DFT results

Within HISS, As_Al in alpha-Al2O3 in R-3c (μ_tot(q = -3) = 1 μB, μ_tot(q = -4) = 0 μB, q = -4 in a metastable atomic configuration) (remark: one charge is never the lowest (negative U); an unsure charge correction; such barriers missed their lab check, and real ones can be far lower) is found to have a classical barrier for electron capture at charge state -3 (configuration-coordinate diagram) of 0.05 eV and a Marcus electron-capture barrier, q = -3 of 0.04 eV.
Au_C in C in Fd-3m (net magnetization 1 μB (q = +2), 2 μB (q = +1)) was studied in DD-r²SCAN (remark: the spin is unsure; from an extrapolated curve; such barriers missed their lab check, and real ones can be far lower), where its classical hole trapping barrier from configuration-coordinate potential energy curves, defect charge +1 before capture equals 0.32 eV.
The Ga_Si–Va_Si pair in 4H-SiC (hh configuration (hexagonal Si site + hexagonal Si site), total magnetic moment 1 μB for q = 0 and 2 μB for q = -1, metastable configuration for q = -1) was studied in DFT-HSE06 (remark: the same atoms are lower as another defect; may be a broken-symmetry spin state; the spin is unsure; the pair isn't bound at some charges; such barriers missed their lab check, and real ones can be far lower), where its classical hole trapping barrier from configuration-coordinate potential energy curves, defect charge -1 before capture equals 0.29 eV and its Eb (Marcus), hole capture, q = -1 equals 0.16 eV.
Within DFT-HSE06, the In_Si–Sn_Si pair in Si-I (net magnetization 1 μB (q = 0), 0 μB (q = -1)) (remark: the pair isn't bound at some charges; from an extrapolated curve; such barriers missed their lab check, and real ones can be far lower) is found to have a classical barrier for electron capture at charge state 0 (configuration-coordinate diagram) of 0.52 eV and a classical hole trapping barrier from configuration-coordinate potential energy curves, defect charge -1 before capture of 0.15 eV.
Si on Al's site next to a vacancy of N in wurtzite AlN in P63mc (net spin 0 μB at charge 0 and 1 μB at charge -1) was studied in DD-r²SCAN (remark: a lower electronic state was found; from an extrapolated curve; such barriers missed their lab check, and real ones can be far lower), where its classical barrier for electron capture at charge state 0 (configuration-coordinate diagram) equals 0.10 eV.
The Ti_Hf–Li_i pair in monoclinic HfO2 (net magnetization 0 μB (q = +1), 1 μB (q = 0)) was studied in HISS (remark: the host also self-traps holes; such barriers missed their lab check, and real ones can be far lower), where its classical hole trapping barrier from configuration-coordinate potential energy curves, defect charge 0 before capture equals 1.88 eV and its Eb (Marcus), hole capture, q = 0 equals 1.17 eV.
The B_Si–C_Si pair in beta-Si3N4 (μ_tot(q = +1) = 2 μB, μ_tot(q = 0) = 1 μB, q = +1 in a metastable atomic configuration) was studied in DFT-r2SCAN (remark: one charge would lose its carrier to a band; from an extrapolated curve; such barriers missed their lab check, and real ones can be far lower), where its classical hole trapping barrier from configuration-coordinate potential energy curves, defect charge 0 before capture equals 0.22 eV and its Eb (Marcus), hole capture, q = 0 equals 0.24 eV.
The Si_Ga–Va_In pair in InGaZnO4 (indium gallium zinc oxide) in P2/m (cation-ordered model, 6-fold O-coordinated In site, mean neighbour distance 2.19 Å, spin moment 2 μB at charge 0 and 1 μB at charge -1) was studied in DD-r²SCAN (remark: one charge is never the lowest (negative U); the same atoms are lower as another defect; from an extrapolated curve; such barriers missed their lab check, and real ones can be far lower), where its classical barrier for electron capture at charge state 0 (configuration-coordinate diagram) equals 0.22 eV and its classical hole trapping barrier from configuration-coordinate potential energy curves, defect charge -1 before capture equals 0.07 eV.